bixbyite In2O3 (space group Ia-3), Mo at the In position (Mo_In), charge +1, spin 1, on the In site with 6 O at a mean 2.19 Å, about C2 symmetry, nucleus: In with 6 O at 2.13 to 2.26 Å, 3.38 Å from the atom with the most spin, mean of 2 alike by DFT-HSE06 (remark: the isotropic part lacks core polarization) → ¹¹⁵In isotropic hyperfine constant 108 MHz, anisotropic ¹¹⁵In hyperfine interaction constant b (A∥ = a + 2b) 2.19 MHz
cubic InP (space group F-43m), O-S pair (O_P–S_P), charge +1, spin 1/2, about Cs symmetry, nucleus: In with 4 P at 2.55 to 2.58 Å, 4.39 Å from the atom with the most spin, mean of 2 alike by PBEsol on HSE06 geometries (remark: this charge is never the stable one; the isotropic part lacks core polarization) → ¹¹⁵In isotropic hyperfine constant 99.6 MHz, anisotropic ¹¹⁵In hyperfine interaction constant b (A∥ = a + 2b) 3.94 MHz